DFT results

(2×1) phase of Cl-covered Si(001), reaction GeH2(g) + Cl* → GeH2Cl* (insertion in a surface bond) at a surface Si atom, lateral cell area of 2.36 nm²
functional: transition-state theory on rev-vdW-DF2//r²SCAN+rVV10
remark: not checked against measurements
log10 of the rate constant in s⁻¹ from the adsorbed state at 800 °C: 12.0